Computed values

Task: estimate the Boltzmann equation in r2SCAN+U result for La2NiTiO6 (P21/c) (remark: without scattering by spins).
Answer: κ_lat anisotropy ratio (max/min) at 300 K from BTE calculations using r2SCAN with a Hubbard U correction 1.20, r2SCAN+U BTE phonon thermal conductivity κph in the direction of poorest heat conduction at 300 K 3.77 W m⁻¹ K⁻¹, directionally averaged κL at 300 K (BTE, r2SCAN+U) 4.23 W m⁻¹ K⁻¹ and r2SCAN+U direction-averaged lattice thermal conductivity κL for 50 nm grains at 300 K 2.2 W m⁻¹ K⁻¹